Simulation summary

formula & symmetry & system & functional & remark & classical activation energy for electron capture at charge -1, from the CC diagram [eV] & Marcus activation energy for electron capture by the defect in charge state -1 [eV] \\
\hline
monoclinic hafnium(IV) oxide & No. 14 & vanadium incorporated on the Hf sublattice, spin magnetic moments of 2 and 3 μB in charge states -1 and -2, respectively & DD-r2SCAN & such barriers missed their lab check, and real ones can be far lower & 0.04 & 0.05 \\